DFT results

DFT (PBE) predicts that a Ta_W center in tungsten digermanide (space group Immm, orthorhombic) ((100)-oriented, in-plane biaxial strain of +0.8%, 1 of 9 sites doped) has a lattice constant a of 3.336 Å, a lattice constant b of 3.370 Å, a lattice constant c of 8.357 Å, a mean distance from the doped site to its 10 nearest neighbours of 2.762 Å and a change in volume per atom of 0.307 %.
HSE06 hybrid DFT gives the silicon (001) surface (space group Ia-3, cubic) (6.7-Å-thick slab passivated with hydrogen) an ionization energy of 4.73 eV.
HSE06 hybrid DFT predicts that the (11-20) surface of Be3ZnS2Te2 (space group R3m) (9.6 Å film) has an electron affinity of 3.29 eV.
DFT (PBE) predicts that ordered PdSi₀.₂₅Ge₀.₇₅ (space group R3, rhombohedral) has an energy of mixing from PdSi and PdGe in the P213 structure of 4.718 meV/atom.
revTPSS predicts that a neutral Hf interstitial in HfZr4C2N3 (space group C2/m) (30-atom cell) has a density of states within about 0.4 eV of the Fermi level of 0.292 states/eV per atom.
PBE0 gives ordered AlP₀.₄As₀.₄Sb₀.₂ (space group Imm2, orthorhombic) a calculated widest gap near the Fermi level of 2.356 eV and a calculated gap between filled and empty levels of 2.356 eV.
PW91 predicts that a film with its surfaces parallel to the (001) planes of Al₁₂Ta (thickness ~8 Å, Ti replacing the outermost Al atoms) (remark: doubtful) has a density of states within about 0.2 eV of the Fermi level of 1.130 states/eV per atom.
WC gives ZB indium(III) phosphide a calculated band gap of 0.52 eV. As measured, it has a band gap of 1.34 eV (zinc blende, 300 K).